Simulation summary

Crystal; Symmetry; System; Functional; Remark; Result
hafnium(III) nitride; #225; Pt atom occupying a N lattice site, element-rich limits at μ_i = μ_i(pure element) or where a vacancy formation energy reaches zero, other compounds neglected; PBEsol on r2SCAN geometries; not checked against measurements; "solution energy of Pt under Hf-rich conditions, relative to bulk Pt 2.98 eV; solution energy of Pt under N-rich conditions, relative to bulk Pt 4.88 eV"
titanium aluminum nitride TiAlN2; #141; bound F–vacancy pair, with the vacancy on the N site,, F next to 3 Al and 3 Ti, including the vacancy's formation, F taken from F2 gas, removed N referred to the pure element; RPBE on rescaled r2SCAN geometries; not checked against measurements; "solution energy without ZPE correction -0.14 eV; solution energy including r2SCAN zero-point energy -0.11 eV"